## L21 ZrFe2Si, point defect V_{Zr} (q = 0), simulation box of 32 atoms
B1WC results
calculated gap between filled and empty levels: 0.000 eV
net spin moment of the cell: 20 μB
largest spin moment on one atom: 2.430 μB